diamond cubic Si, chromium interstitial paired with substitutional boron, charge +1, spin 2, about Cs symmetry, nucleus: Si with 4 Si at 2.35 to 2.45 Å and 1 Cr at 2.50 Å, 2.5 Å from the atom with the most spin; DD-PBE0 on HSE06 geometries; site spin magnetisation (Voronoi-cell integration): 0.081 electrons
4H-SiC, nitrogen interstitial, 4H polytype, charge 0, spin 1/2, about Cs symmetry, nucleus: Si with 4 C at 1.79 to 1.88 Å, 1.79 Å from the atom with the most spin, mean of 2 alike; DD-PBE0 on HSE06 geometries; site spin magnetisation (Voronoi-cell integration): 0.010 electrons
monoclinic HfO2, gold interstitial, charge +2, spin 1/2, about Ci symmetry, nucleus: Hf with 7 O at 2.04 to 2.22 Å, 2.99 Å from the atom with the most spin, mean of 2 alike; hybrid DFT (HSE06) (remark: this charge is never the stable one); site spin magnetisation (Voronoi-cell integration): -0.005 electrons; d-orbital spin population in the atom's PAW sphere: -0.004 electrons
alpha-quartz SiO2 in P3221, tin incorporated on the silicon sublattice paired with carbon incorporated on the silicon sublattice, charge +1, spin 1/2, about C1 symmetry, nucleus: Sn with 4 O at 1.88 to 1.99 Å, part of the defect, 3.41 Å from the atom with the most spin; r2SCAN on HSE06 geometries; site spin magnetisation (Voronoi-cell integration): 0.000 electrons
β-Si3N4 in P63/m, interstitial Ti, charge 0, spin 1, about Ci symmetry, nucleus: Si with 4 N at 1.73 to 1.74 Å, 3.47 Å from the atom with the most spin, mean of 2 alike, the lower in isotropic coupling's size of 2 such; PBEsol on HSE06 geometries (remark: this charge is never the stable one); site spin magnetisation (Voronoi-cell integration): 0.003 electrons